DFT results

| Crystal | Symmetry | Theory | Remark | Result |
|---|---|---|---|---|
| V2IrN | R-3m | r2SCAN | - | absorptive part of the interband relative permittivity at 0.5 eV 69; absorptive part of the interband relative permittivity at 0.75 eV 66; absorptive part of the interband relative permittivity at 1 eV 48; absorptive part of the interband relative permittivity at 1.25 eV 43; absorptive part of the interband relative permittivity at 1.5 eV 47; absorptive part of the interband relative permittivity at 2 eV 29 |
| La2HfO5 | C2/c | r2SCAN | - | m*$_h$ (∥ [10−1]) 1.4 mₑ; hole mass along the b-axis 3.4 mₑ; hole effective mass at 23° from [101] 10 mₑ |
| Ba3Fe2O5Br2 | I213 | r2SCAN+U | - | elastic constant C$_{11}$ 111 GPa; elastic constant C$_{12}$ 45.7 GPa; elastic constant C$_{44}$ 18.5 GPa |
| Ti$_7$NiC$_5$ | Cmcm, no. 63 | r2SCAN | - | average interband ε₂ between 800 and 2500 nm 35 |
| MgSc$_2$SnO$_6$ | R3, no. 146 | r2SCAN + SOC | - | valence-band spin splitting 18 meV; spin splitting of the conduction band 0.00 meV |
| Cs$_2$BaSrBr$_6$ | P2$_1$/c, no. 14 | r2SCAN+rVV10 | - | splitting of the top two valence bands 0.00 eV |
| Zr4GaSi | I422 | r2SCAN | metallic, and in good metals electrons carry most of the heat | electronic thermal conductivity from the Wiedemann–Franz law at 300 K 25 W/mK; B/G ratio 1.55; speed of longitudinal sound waves 5.91 km s⁻¹; transverse elastic wave velocity v$_t$ 3.48 km s⁻¹; v$_m$ 3.86 km s⁻¹; Debye temperature θ$_D$ 424 K; κ$_L$,min 0.98 W/mK |
| Ga2AlSn | R-3m | r2SCAN | - | E$_{form}$ 0.13 eV/atom |
| Mn$_5$Ge | Cmmm, no. 65 | r2SCAN | - | electronic DOS at the Fermi energy 0.66 per eV per atom |
| Na$_3$BiO$_4$ | P2/c, no. 13 | r2SCAN shifted to the HSE06 gap | - | n(589 nm) at 9° from the a axis 1.94; index of refraction for b-polarized light (589 nm) 2.02; 589 nm index of refraction with vibration direction nearly normal to (001) 2.04 |
| LaPt$_6$Ga$_4$ | P-6m2, no. 187 | r2SCAN | - | Pt–Ga nearest-neighbor distance 2.52 Å; La–Pt nearest-neighbor distance 3.20 Å |
| Sr2Pd3ZnSb4 | P-4m2 | r2SCAN | - | Pd–Sb nearest-neighbor distance 2.65 Å; Zn–Sb nearest-neighbor distance 2.75 Å; Sr–Sb nearest-neighbor distance 3.50 Å |